Computed values

HSE06 hybrid DFT run on an O vacancy with added H near the interface of amorphous SiO2 on amorphous InGaZnO4, 3.1 Å into the amorphous InGaZnO4 from interface 2 (remark: one site in one model; not checked against measurements) finished: H dissociation energy to interstitial H 6.0 Å into a-InGaZnO4, EF at the CBM of a-InGaZnO4 = -0.17 eV